- H-terminated diamond(001)-(2×1), neutral S atom on C's site, 1.01 nm² cell: HSE06-D3(BJ)//r²SCAN+rVV10 (remark: r2SCAN+rVV10 missed its lab check; a carrier lies partly on the slab's underside; its electronic state is in doubt) segregation energy from the ninth to the top atomic layer, negative if favourable -7.27 eV, E(layer 3, between dimer rows) − E(layer 9) -2.37 eV, energy of the atom in the fourth layer between the dimer rows relative to the ninth layer -1.32 eV, E(layer 4, under a dimer row) − E(layer 9) -0.11 eV, sixth-layer segregation energy, referenced to the ninth layer, negative if favourable -0.02 eV, E<sub>seg</sub> from the 9th to the 1st (top) atomic layer with that site's H going to the gas as ½ H<sub>2</sub>, negative if favorable -7.40 eV
- H-covered Si(001)-2×1, strained by −1.5% in its plane, neutral Te atom on Si's site, 2.29 nm² cell: rev-vdW-DF2//r²SCAN+rVV10 (remark: r2SCAN+rVV10 missed its lab check) segregation energy from the ninth to the top atomic layer, negative if favourable -0.78 eV, ΔE<sub>seg</sub> (L9 → L2), <0 favourable -0.31 eV, E(layer 3, between dimer rows) − E(layer 9) 0.03 eV, energy of the atom in the fourth layer between the dimer rows relative to the ninth layer -0.07 eV, E(layer 4, under a dimer row) − E(layer 9) 0.21 eV, sixth-layer segregation energy, referenced to the ninth layer, negative if favourable 0.01 eV
- H-covered Si(001)-2×1, neutral Al atom on Si's site, 2.36 nm² cell: rev-vdW-DF2//r²SCAN+rVV10 (remark: r2SCAN+rVV10 missed its lab check; a state is metallic, and so sensitive to the k-mesh) segregation energy from the ninth atomic layer to the top atomic layer (negative if favourable) -0.09 eV, segregation energy L9 → L2, negative if segregation is favoured 0.00 eV, ΔE<sub>seg</sub>, 9th-to-3rd-layer inter-row site, negative = favorable -0.23 eV, segregation energy from the ninth atomic layer to the third atomic layer (under a dimer row), negative if favorable 0.21 eV, fourth-layer between-row segregation energy relative to the ninth layer, negative if favourable -0.11 eV, ΔE<sub>seg</sub>, 9th-to-4th-layer under-row site, negative = favorable 0.18 eV